First-principles data

Calculations on a (001) film of Pd4Ni (about 9 Å thick ({100} on the underlying cubic axes), with Au for the outermost Pd) with r²SCAN yield an E_vac − E_F of 5.21 eV. Calculations on the (11-20) facet of rhombohedral Ni3Pd in No. 166 (7.7 Å film) with GGA-PBEsol yield an E_vac − E_F of 4.70 eV.